DFT results

According to r²SCAN+rVV10, the band of the bend of OH bonded to Si (mixed with the Si-O stretch of OH bonded to Si; motion of the slab's own bonds; 4 modes per cell) at the reacting site before the step La-O-H* + HfCl4 → La-O-HfCl3* + HCl (earlier: LaCp3 binds at O-H and loses Cp as CpH, then H2O replaces the grafted group's Cp with OH, releasing CpH (twice)) on (101)-oriented alpha-cristobalite SiO2 with 4.9 Q3 Si-OH surface sites per nm² (cell area 1.6 nm²) (remark: not checked against measurements; other bonds also changed, which the equation doesn't show) has an infrared intensity per cell for polarization perpendicular to the surface of 58 km/mol.